DFT results

Pr2Mn2O3Se2 (#139) by r2SCAN meta-GGA → electron band mass 0.86 m_0
Rb3Pb2PuS6 (#12) by r²SCAN+rVV10 → magnetization M 0.0 Bohr magnetons per atom
C12H8CuMo3N4O11 (#2) by r²SCAN+rVV10 → enthalpy of formation -0.7 eV atom⁻¹
MgMnTaO6 (#102) by HSE06 hybrid DFT → theoretical minimum direct band gap 0.20 eV